Calculated properties

Crystal & Space group & System & Theory & Remark & Result \\
\hline
TiN(001)/a-SiO2/TiN(001) (+1.7 O/nm²) & - & Ti vacancy (in the electrode's outer plane; nearest its centre are N at 2.1 Å, N at 2.2 Å and N at 2.2 Å) in a stack & PBEsol on r2SCAN geometries & atoms' shifts narrowly missed their lab check; one small model of the interface & change in initial-state Ti 2p binding energy caused by the defect at one atom 3.0 Å from its centre 0.10 eV; change in initial-state O 1s binding energy caused by the defect at one atom 3.4 Å from its centre 0.01 eV; defect-induced ΔE_B(O 1s) (initial state, one atom 3.5 Å from the defect center, lower of 2 distinct values there) -0.29 eV; defect-induced ΔE_B(O 1s) (initial state, one atom 3.5 Å from the defect center, higher of 2 distinct values there) -0.08 eV; change in initial-state N 1s binding energy caused by the defect at one atom 3.5 Å from its centre 0.01 eV \\
H diffusion along the [1-210] symmetric tilt boundary with a (10-12) boundary plane in hcp Ru & - & - & GGA-PBEsol & the same calculation in r2SCAN missed its lab check & Q along [1-210] (formation + migration) 0.33 eV; Q along [10-1-1] (formation + migration) 0.84 eV; change in diffusion activation energy from bulk to boundary (direction of lowest activation energy) -0.25 eV; minimum Q_gb plus segregation energy, relative to lattice diffusion -0.36 eV \\
c-BN & - & N-site C next to B-site C, global-minimum configuration found for each charge state & r²SCAN & not checked against measurements & lowest principal value of the force dipole tensor at defect charge q = 0 (positive when it dilates the crystal) 0.5 eV; second-largest principal component of the elastic dipole tensor for charge state 0 (positive if the defect expands the lattice) 0.8 eV; P_1 in the 0 charge state (elastic dipole principal values ordered P_1 ≥ P_2 ≥ P_3, positive for dilatation of the crystal) 0.8 eV \\
reactant complex (RC) for the ligand-exchange reaction NiCl2 + SiH2I2 → NiClI + SiH2ClI in the gas phase & - & triplet state & PBE0-D3(BJ)//ωB97X-D3(BJ) & not checked against measurements & enthalpy relative to the separated reactants at 298 K -56.9 kJ/mol \\
Ta & Im-3m & substitutional Pd dopant & optB86b-vdW on r2SCAN geometries & not checked against measurements & solution energy of Pd relative to bulk Pd -0.72 eV \\
NbSi2 & P6222 & freestanding [10-10]-oriented nanowire, 0.58 nm in diameter,, 15 atoms per unit cell, composition Nb5Si10 & PBEsol on rescaled r2SCAN geometries & partly reconstructed from the ideal cut & density of states at the Fermi level 0.517 states/(eV atom) \\
reaction Zr(N(CH3)2)3Cp(g) + 3 SiH2I2(g) → ZrSi2(s) + CpH(g) + SiI4(g) + 3 CH3NCH2(g) + 3 H2(g) + 2 HI(g) & - & - & optB88-vdW//rev-vdW-DF2 & this method missed its lab check, putting depositions too far uphill & ΔE_elec of reaction 5.54 eV; Gibbs free energy of reaction at 200 °C and 1 bar partial pressure of each gas 1.27 eV; Gibbs free energy of reaction at 300 °C and 1 bar partial pressure of each gas 0.51 eV; Gibbs free energy of reaction at 400 °C and 1 bar partial pressure of each gas -0.25 eV \\
MgO & - & Mg-site Zr, charge 0, spin 1, about D4h symmetry, nucleus: Zr with 6 O at 2.21 to 2.28 Å, part of the defect and with the most spin & PBEsol on HSE06 geometries & not checked against measurements; a mean over unlike nuclei or directions & quadrupole interaction constant eQV_zz/h for zirconium-91 17.9 MHz \\
a shorted capacitor of polar (Pca21) ZrO2 (111) between Ru(0001) electrodes & - & 6 cation planes thick, hcp Ru strained to fit the film, abrupt single-domain model, polarization counted from cubic fluorite, polarized from bottom to top, with one O vacancy just under cation plane 6 from the bottom (by its place in the cubic fluorite), on a site that is fourfold in the bulk, one per 46 Å², neutral cell & r2SCAN+rVV10 & not checked against measurements & distance of the closest zirconium atom from the vacancy site in the optimised geometry 2.29 Å; distance of the closest oxygen atom from the vacancy site in the optimised geometry 1.91 Å \\
4H-SiC & P63mc & P on Si's site next to vanadium (V, which isn't a vacancy) on Si's site, 4H polytype, charge +1, spin 1/2, on the quasi-cubic site of Si and the quasi-cubic site of Si, about C1 symmetry, nucleus: Si with 4 C at 1.87 to 1.89 Å, 3.1 Å from the atom with the most spin & r2SCAN on HSE06 geometries & the isotropic part lacks core polarization & ²⁹Si isotropic hyperfine coupling constant -30.8 MHz; A_dip(²⁹Si) (A∥ = A_iso + 2A_dip) -2.10 MHz \\
AlN & - & Al-site Fe, charge -1, spin 2, about Cs symmetry, nucleus: Al with 4 N at 1.84 to 1.91 Å, 3.09 Å from the atom with the most spin & HSE & the isotropic part lacks core polarization & principal ²⁷Al hyperfine coupling of smallest magnitude 1.17 MHz; intermediate-magnitude principal value of the ²⁷Al hyperfine tensor 1.64 MHz; aluminum-27 A-tensor principal value with the largest magnitude 3.28 MHz \\
reaction SiH2I2* → SiHI2* + H* on Si-terminated PtSi(011) (axes b < a < c) precovered with 3.8 CH2CHCH2 per nm² & - & cell cross-section 1.58 nm^2 & rev-vdW-DF2 & this method missed its lab check on clean surfaces' barriers; the barrier may be too high, as the path starts above the reactants' lowest state; the layer rearranges into a higher form than its reference, and a lower one may exist & energy barrier for the surface reaction from the adsorbed initial state 1.03 eV; E_a of the reverse step, with the products adsorbed apart as the reference 1.60 eV; apparent activation energy relative to the gas-phase reactant 0.51 eV \\
amorphous SiO2 surface carrying 4.1 × 10¹⁴ OH/cm² & - & band of the bend of CH bonded to two C and Ru (the 3rd highest in wavenumber of 3 such; 5 modes per cell) at the reacting site before the step O-H* + O-Ru(EtCp)* → (O)2Ru* + EtCpH (earlier: Ru(EtCp)(dmpd) binds at O-H and loses dmpd as Hdmpd; dmpd = 2,4-dimethylpentadienyl), supercell cross-section 1.5 nm² & r2SCAN+rVV10 & such values missed their lab check in r2SCAN+rVV10; one small patch, and a learned potential made the glass & ν̃_harm of the band's lowest-wavenumber component 839 cm-1; maximum harmonic wavenumber among the band's modes 914 cm-1 \\
gas-phase reaction [GaMe2I]2 → 2 GaMe2I & - & - & ωB97M-V//PBE0-D3(BJ) & - & free energy change ΔG for the reaction at 500 K, 1 bar -3 kJ/mol; free energy change ΔG for the reaction at 700 K, 1 bar -41 kJ/mol \\
monoclinic ZrO2 & - & O-site F next to O-site C, charge 0, spin 1/2, on the O site with 4 Zr at a mean 2.21 Å and the O site with 3 Zr at a mean 2.09 Å, about C1 symmetry, nucleus: F with 3 Zr at 2.12 to 2.35 Å, part of the defect, 2.64 Å from the atom with the most spin & r2SCAN on HSE06 geometries & this charge is never the stable one & Voronoi spin population of the atom 0.000 electrons \\
tetragonal SrTiO3 & - & Ti-site Cr, charge 0, spin 1, about C1 symmetry, nucleus: O with 1 Ti at 1.90 Å, 1 Cr at 1.99 Å and 3 Sr at 2.68 to 2.77 Å, 1.99 Å from the atom with the most spin & HSE & some of the distortion may be the host's own & ¹⁷O isotropic hyperfine coupling constant 1.93 MHz; axial component of the ¹⁷O hyperfine tensor, (A∥ − A_iso)/2 -1.78 MHz; ¹⁷O C_Q -2.46 MHz; asymmetry of the EFG tensor 0.21; Voronoi spin population of the atom 0.001 electrons; net s-electron spin within the atom's projector augmented-wave sphere -0.001 electrons \\
interstitial Au in amorphous W64B20N16 & - & relaxation started from the biggest holes in the network, averaged over sites & r²SCAN & this method missed its lab check; a learned potential made the glass; other atoms move most in some hops; the glass settled further at some sites; single hops understate the barrier to diffusion & smallest single-jump activation barrier 2.13 eV; solution energy at the transition state of the lowest-barrier hop (bulk Au reference) 3.51 eV \\
a regular O atom near the interface of GeO2 on Ge(001) & - & 0.6 Å into the amorphous GeO2 from interface 1, total charge +1, reaction: H in a bond of the channel → H on the interface's O & HSE06 + transition-state theory with a kT/h prefactor & one path at one site in one model; an end point may not be fully relaxed; more than one step, with one saddle converged; the path dips below its start; the reactants have a lower arrangement; not checked against measurements & log₁₀ of the forward reaction rate (s⁻¹) including zero-point energy at 125 °C 4.5; log₁₀ of the forward reaction rate (s⁻¹) including zero-point energy at 400 °C 8.1 \\
beta-Si3N4 & P63/m & Si-site Ge next to Si-site C, spin state with total moment 0 μB for defect charge -2 and 1 μB for defect charge -3, metastable form of the defect at charge -2 & r²SCAN & one charge is never the lowest (negative U); this method missed its lab check & (-2/-3) thermodynamic transition level above the valence band edge 4.48 eV; (-2/-3) thermodynamic transition level below the conduction band edge 0.51 eV \\
CdSe & F-43m & sheared along [11-2] on (111), cell otherwise free to relax & r²SCAN & - & true stress in shear at 21% strain 1.41 GPa; true stress in shear at 24.5% strain 1.52 GPa; true stress in shear at 28% strain 1.61 GPa; true stress in shear at 31.5% strain 1.71 GPa; true stress in shear at 35% strain 1.81 GPa; true stress in shear at 38.5% strain 1.90 GPa \\
otherwise H-covered Ge(110) & - & reaction GeH3* + H* → GeH2* + H2(g) (elimination from an adsorbed fragment; the group's H leaves with the other site's H) at two bonded surface atoms (Ge-GeH3 and Ge-H), 1.36 nm² cell & HSE06-D3(BJ)//r2SCAN+rVV10 & not checked against measurements & reaction barrier 1.94 eV \\
zinc-blende GaP & F-43m & Mg on Ga's site next to N on P's site, in its lowest form at each charge & HSE & not checked against measurements & change in charged-state formation energy at E_F = VBM, q = -1, hydrostatic ΔV/V = -1.5% -140 meV; change in charged-state formation energy at E_F = VBM, q = -1, hydrostatic ΔV/V = +1.5% 132 meV; ΔE_f at -2% biaxial strain in the (001) plane, lowest-energy defect orientation, q = -1, E_F = E_VBM -310 meV; ΔE_f at +2% biaxial strain in the (001) plane, lowest-energy defect orientation, q = -1, E_F = E_VBM 50 meV; strain-induced shift in formation energy for the lowest-energy defect orientation, uniaxial stress along [110], -1% strain, q = -1, E_F = E_VBM -123 meV; strain-induced shift in formation energy for the lowest-energy defect orientation, uniaxial stress along [110], +1% strain, q = -1, E_F = E_VBM 5 meV \\
Ti-decorated Σ3 (111)[1-10] STGB of BCC W & - & on W sites, solute coverage 1.44 atoms/nm² & PBEsol + Landauer transport & the same calculation in r2SCAN missed its lab check on pure metals' clean boundaries; the solute hardly binds there; the solute's site lies off the boundary plane; the functionals differ widely on the added resistance; may not be converged & change in specific resistance relative to the clean grain boundary -0.090 fΩ m²; RA product 1.32 fΩ m²; electron reflection coefficient R (mean) 55.1 %; Landauer conductance per unit area 0.4171 ×10¹⁵ S/m² \\
freestanding ZnO thin film with (0001) orientation and 6 cation layers derived from the wurtzite structure (P63mc) & - & 2×2 surface unit cell, area 36 Å², 3 Cl⁻ added to the positively charged face and an equal number of H⁺ to the negatively charged face & r2SCAN+rVV10 & not checked against measurements & vertical distance from cation layer 1 to cation layer 2, counted from the surface with positive bound charge 2.695 Å; vertical distance from cation layer 2 to cation layer 3, counted from the surface with positive bound charge 2.644 Å; vertical distance from cation layer 3 to cation layer 4, counted from the surface with positive bound charge 2.642 Å; vertical distance from cation layer 4 to cation layer 5, counted from the surface with positive bound charge 2.643 Å; vertical distance from cation layer 5 to cation layer 6, counted from the surface with positive bound charge 2.649 Å \\
cleavage of the Si–O bond of a SiF2-O unit in the ring cluster SiF2O(SiH2O)3 (modelling SiO2) by H3PO4 in aqueous solution & - & associative pathway, 3 additional explicit waters, etchant concentration 1 mol/L & ωB97M-V/SMD//B3LYP-D4 & this method missed its lab check & Gibbs free energy barrier at 25 °C (largest rise from the reactants or any preceding minimum) 58.1 kJ/mol; per-bond log10 TST rate (rate in s⁻¹) for 1 M etchant at T = 25 °C 2.6; Eyring log(k_2/M⁻¹ s⁻¹) per bond at 25 °C and infinite dilution 2.6 \\
bare bixbyite Y2O3(111) & - & surface O atom (bonded to H and 3 Y; 0.2 Å above the adsorbate-free surface's top heavy atom) beside reacted EtOH (split into C2H5O (on Y) and H (on O)), coverage 0.52 per nm² & r2SCAN+rVV10 & other products may be lower & O–H bond length 0.96 Å; minimum O–Y bond length 2.40 Å; longest O–Y bond 2.45 Å \\
GaSb & - & Ga-site Ti, global-minimum configuration found for each charge state & HSE & not checked against measurements & Fermi level above E_V at which the stable charge state changes between 0 and -1, for a hydrostatic volume change of -1.5% 0.501 eV; Fermi level above E_V at which the stable charge state changes between 0 and -1, for a hydrostatic volume change of +1.5% 0.485 eV; (0/-1) transition level above the valence band maximum under -2% biaxial (001) in-plane strain, for the lowest-energy orientation 0.463 eV; (0/-1) transition level above the valence band maximum under +2% biaxial (001) in-plane strain, for the lowest-energy orientation 0.365 eV; Fermi level above E_V at which the stable charge state changes between 0 and -1, for the lowest-energy defect orientation at -1% strain under uniaxial stress along [110] 0.446 eV; Fermi level above E_V at which the stable charge state changes between 0 and -1, for the lowest-energy defect orientation at +1% strain under uniaxial stress along [110] 0.462 eV \\
homogeneous gas reaction in which HfH2Cl2 and BH3 swap ligands to yield HfH3Cl and BH2Cl & - & - & collision-limit rate theory on ωB97M-V//ωB97X-D3(BJ) & not checked against measurements; no saddle was found, and the real rate may be far lower; the pair may be trapped as a complex & log10 of an upper bound on the high-pressure-limit rate coefficient in cm³ molecule⁻¹ s⁻¹ at 100 °C -25.4; log10 of an upper bound on the high-pressure-limit rate coefficient in cm³ molecule⁻¹ s⁻¹ at 200 °C -21.9; log10 of an upper bound on the high-pressure-limit rate coefficient in cm³ molecule⁻¹ s⁻¹ at 300 °C -19.5; log10 of an upper bound on the high-pressure-limit rate coefficient in cm³ molecule⁻¹ s⁻¹ at 400 °C -17.9 \\
silicon-doped rocksalt ZnO, dopant site fraction 2.08%, compensating cation-vacancy site fraction 2.08% & - & zero stress, one Zn46SiO48 special quasirandom structure (SQS) & r2SCAN+rVV10 & - & average volume per cation 19.13 Å3 \\
InGaZnO4 & P2/m & interstitial O next to In-site Hf, cation-ordered model, 6-fold O-coordinated In site, mean neighbour distance 2.19 Å, spin moment 0 μB at charge +1 and 1 μB at charge 0, higher-energy local minimum at charge +1 & r²SCAN & a lower electronic state was found; one charge is never the lowest (negative U); from an extrapolated curve; such barriers missed their lab check, and real ones can be far lower & ΔE_b for e⁻ capture (Marcus), initial charge state +1 0.34 eV; Marcus barrier for valence-band hole capture by the 0 charge state 0.12 eV \\
MgZnO2 & Pmc21 & Zn-site Pt, atomically ordered alloy & HSE & a charge may not be stable & q_min (lowest stable charge state) -2 e \\
attack of F⁻(aq) that cleaves the Hf–O linkage in Hf(OSiH3)2(OH)–OSiH3 (a molecular model of hafnium silicate) & - & microsolvated by 3 extra waters, 1 mol/L etchant, metal binds the entering ligand first & LC-ωPBE-D3(BJ)/SMD//B3LYP-D4 & this method missed its lab check; includes the metal's uptake of water; the metal may hold too few waters; forms with a further bridge, which can be much lower, were left out & G_rel of the reactant complex (RC) at 25 °C, with the infinitely separated reactants set to zero -33.6 kJ/mol; relative Gibbs energy of TS1 (Hf-F formation, 25 °C, separated reactants taken as zero) 8.1 kJ/mol; free-energy difference at 25 °C (first intermediate, with the bond intact and a non-water entering group attached to the metal, minus separated reactants) -66.9 kJ/mol; Gibbs energy ΔG at 25 °C of transition state 2 (2 hydrogen transfers) referenced to infinitely separated reactants -29.1 kJ/mol; G_rel of intermediate 2 after coordination of a new non-water ligand to the metal and before bond cleavage (25 °C, reference: separated reactants) -36.9 kJ/mol; G(TS3, Hf-O breaking) − ΣG(isolated reactants) at 25 °C -4.6 kJ/mol \\